DFT results

Task: estimate the r²SCAN + spin-orbit coupling result for free carriers (electrons) in Y2OS2 (#14).
Answer: 600 K Seebeck coefficient when doped to 1e+18 carriers per cubic centimeter -765 μV K⁻¹, 600 K Seebeck coefficient when doped to 1e+19 carriers per cubic centimeter -566 μV K⁻¹, 600 K Seebeck coefficient when doped to 1e+20 carriers per cubic centimeter -369 μV K⁻¹ and 600 K Seebeck coefficient when doped to 1e+21 carriers per cubic centimeter -174 μV K⁻¹